First-principles data

FeMn3Zn4 (P4/mmm), +2% biaxial strain in the (001) plane by PBE → magnetic moment per atom 1.34 μB/atom